DFT results

With DFT (r2SCAN), we obtain for a Ga atom (bonded to 4 O; 3.58 Å from the defect) at an O vacancy holding two H (charge +2; as one H on metal and a hydroxyl; the missing O was bonded to 2 In and 1 Ga; nearest metals Ga at 1.8 Å, In at 2.3 Å, In at 2.4 Å, Ga at 3.2 Å and In at 3.4 Å) in amorphous InGaZnO4 of low density (5.24 g/cm³) (remark: not checked against measurements; a learned potential made the glass; without the cell's charged background, about 0.2 eV higher per unit of positive charge; with the core hole its sign may differ) a Ga 1s binding energy shift in the initial-state approximation, relative to the Ga mean in the pristine film of 0.39 eV and an initial-state Ga 1s core-level shift (CLS) from the same atom's binding energy in the pristine structure of -0.05 eV.